Crystal  Symmetry  System  Method  Remark  Result
rhombohedral GeBi2S4  R-3m  atomically thin sheet, number of layers: 2  r2SCAN  -  valence band maximum below the vacuum level 6.14 eV
HfO2  P42/nmc  (100) surface, 7.1 Å film  optB88-vdW  doubtful: the cells may differ in a second way, such as a distortion that only some of them made, so their differences needn't come from the stated change  valence band maximum below the vacuum level 6.34 eV
trigonal BaMnPtO6  P312  -  HSE06  -  net magnetic moment μ 0.11 μB/atom
In6GaAs2Sb5  R3m  -  GAM  -  formation energy per atom -0.06 eV atom⁻¹
monoclinic LiRuO3  C2/m  V_{O}⁰ center (site 1 of 2), 30-atom host supercell  r2SCAN  -  average displacement of first-nearest-neighbor atoms away from the defect site 0.159 angstrom; largest displacement of a host atom 0.224 angstrom
monoclinic Ga3Al3P5Sb  Cm  Ge_{Al} center (site 1 of 3), 1 out of 9  PET-MAD-S 1.6+D3(BJ) (machine-learned potential)  -  ΔE_sub 1.49 eV
rhombohedral Nb3V3Pt2(10-10) surface  R32  thickness t = 4.0 Å  r2SCAN  -  average DOS within approximately ±0.2 eV of the Fermi level 1.020 states/eV per atom
tetragonal Cu2HgSnTe4  I-42m  Mg_{Hg} center, 1 out of 4  HSE06  -  ΔE_sub -1.41 eV
Cu4CdHgSn2Te8  Amm2  -  PET-MAD-S 1.6+D3(BJ) (machine-learned potential)  -  transverse wave speed c_T in a polycrystalline solid 1.561 km s⁻¹; Debye temperature from elastic constants 168.7 K
ZnSnF6  R-3  Ga substituting for Sn, 1 in 4  vdW-DF2  -  calculated largest energy gap near the Fermi level 3.322 eV; calculated energy gap between occupied and unoccupied states 0.000 eV
tetragonal V6Cr3MoAl2  I4mm  -  SevenNet-l3i5 (machine-learned potential)  -  Voigt–Reuss–Hill shear modulus 51.99 GPa; aggregate Young's modulus Y (VRH) 143.0 GPa; max. Γ phonon freq. (computed cell) 301.6 cm⁻¹; mixing energy relative to V3Cr2Al and V3Mo2Al in the P4/mmm structure 17.17 meV per atom; Poisson's ratio (Hill) 0.375; polycrystalline longitudinal sound velocity 6.448 km s⁻¹
Zr3TaS8  R-3m  -  r²SCAN+D3(BJ)  -  a-axis length 7.180 angstrom; c lattice constant 17.88 angstrom